Simulation summary

[GGA-PBEsol] Ru8CuAl7 (space group I4/mmm), +1.5% biaxial strain in the (001) plane: density of states N(E) averaged over approximately E_F ± 0.4 eV = 0.849 states/eV per atom, total energy per atom referenced to zero strain = 5.870 meV atom⁻¹, average in-plane normal stress (+ tensile, − compressive) = 4.726 GPa
[PBE+D3(BJ)] AlB2As3 (space group P-6m2), at 2 GPa: density of states N(E) averaged over approximately E_F ± 0.4 eV = 0.261 states/eV per atom
[LAK] HfTiV2O8 (space group Imm2), -0.8% biaxial strain in the (001) plane: density of states N(E) averaged over approximately E_F ± 0.4 eV = 0.295 states/eV per atom, DOS spin polarization near E_F = 99.98 %, highest spin moment of any atom = 1.078 μB
[RPBE] VTaCN (space group P31m): density of states N(E) averaged over approximately E_F ± 0.4 eV = 0.622 states/eV per atom
[GGA-PBEsol] SnHgAu2 (space group P-6m2), pressurized to 1 GPa: density of states N(E) averaged over approximately E_F ± 0.4 eV = 0.347 states/eV per atom
[LDA] Zr4S5Te3 (space group Pm): density of states N(E) averaged over approximately E_F ± 0.4 eV = 0.207 states/eV per atom
[GGA-PBE] HfGe2NbO8 (space group C222), [010] axis strained by +2.4%, remaining dimensions unchanged: density of states N(E) averaged over approximately E_F ± 0.4 eV = 0.220 states/eV per atom, total energy per atom referenced to zero strain = 3.127 meV atom⁻¹, axial stress under uniaxial loading (tensile positive) = 3.699 GPa
[r²SCAN] Si2CGe (space group Cm), [100] axis strained by +3%, remaining dimensions unchanged: density of states N(E) averaged over approximately E_F ± 0.4 eV = 0.181 states/eV per atom, total energy per atom referenced to zero strain = 9.441 meV atom⁻¹, axial stress under uniaxial loading (tensile positive) = 6.763 GPa
[revPBE] Nb4C3Ge (space group P63/mmc): density of states N(E) averaged over approximately E_F ± 0.4 eV = 0.406 states/eV per atom
[GGA-PBE] LiInO (space group P4222): density of states N(E) averaged over approximately E_F ± 0.4 eV = 0.303 states/eV per atom
[GGA-PBE] La4BiSb (space group Fmm2): density of states N(E) averaged over approximately E_F ± 0.4 eV = 1.199 states/eV per atom
[r²SCAN] Mn5Si3-type Y5Si3, uniaxially strained by -0.5% along [0001]: density of states N(E) averaged over approximately E_F ± 0.4 eV = 0.556 states/eV per atom, total energy per atom referenced to zero strain = 0.208 meV atom⁻¹, axial stress under uniaxial loading (tensile positive) = -0.572 GPa
[r²SCAN] Co4RuSi10 (space group Immm), +1.5% (001) biaxial strain, out-of-plane dimension fixed: density of states N(E) averaged over approximately E_F ± 0.4 eV = 0.406 states/eV per atom
[optB88-vdW] NbTa3ZrHfC6 (space group Cm), uniaxially strained by +2.25% along [001]: density of states N(E) averaged over approximately E_F ± 0.4 eV = 0.306 states/eV per atom
[r²SCAN] Hf5N5O2 (space group C2/m), uniaxially strained by -1% along [010]: density of states N(E) averaged over approximately E_F ± 0.4 eV = 0.097 states/eV per atom, total energy per atom referenced to zero strain = 2.001 meV atom⁻¹, axial stress under uniaxial loading (tensile positive) = -5.430 GPa
[GGA-PBEsol] Sr2BaGe3O9 (space group P4/mmm), constrained to the BaSr2Sn3O9 lattice: density of states N(E) averaged over approximately E_F ± 0.4 eV = 0.319 states/eV per atom
[rev-vdW-DF2] Sn3MoSe8 (space group Pmm2) (remark: doubtful): density of states N(E) averaged over approximately E_F ± 0.4 eV = 0.404 states/eV per atom
[LDA] Co7Zr4Ge6 (space group Im-3m): density of states N(E) averaged over approximately E_F ± 0.4 eV = 0.551 states/eV per atom
[GGA-PBE] PtCoTi2Si2 (space group P21/m): density of states N(E) averaged over approximately E_F ± 0.4 eV = 0.650 states/eV per atom
[GGA-PBEsol] Ni2Pt2GeSi (space group Cm): density of states N(E) averaged over approximately E_F ± 0.4 eV = 0.339 states/eV per atom
[r2SCAN+rVV10] V5B2Si (space group I4/mcm): density of states N(E) averaged over approximately E_F ± 0.4 eV = 0.429 states/eV per atom
[GGA-PBE] Pt8GeSi3 (space group P2/m), (001) plane strained biaxially by -0.5%: density of states N(E) averaged over approximately E_F ± 0.4 eV = 0.269 states/eV per atom, total energy per atom referenced to zero strain = 0.898 meV atom⁻¹, average in-plane normal stress (+ tensile, − compressive) = -1.697 GPa
[LDA] Ag2BiAsSnS6 (space group P312): density of states N(E) averaged over approximately E_F ± 0.4 eV = 0.122 states/eV per atom
[revTPSS] TiSiGe (space group C2/m), (001) plane strained biaxially by +1.2%: density of states N(E) averaged over approximately E_F ± 0.4 eV = 0.325 states/eV per atom